First-principles data

CoAl (No. 221), sheared along [-1-11] on (123), cell otherwise free to relax
functional: r2SCAN
shortest interatomic distance d(Co–Co) at the highest stress for pairs that were neighbours before straining: 2.62 angstrom
largest separation of initially neighboring cobalt atoms at the highest stress reached: 3.33 angstrom
shortest interatomic distance d(Al–Al) at the highest stress for pairs that were neighbours before straining: 2.62 angstrom
largest separation of initially neighboring aluminum atoms at the highest stress reached: 3.33 angstrom
shortest interatomic distance d(Co–Al) at the highest stress for pairs that were neighbours before straining: 2.43 angstrom
maximum Co–Al bond length at peak stress (bonds as defined in the unstrained crystal): 2.58 angstrom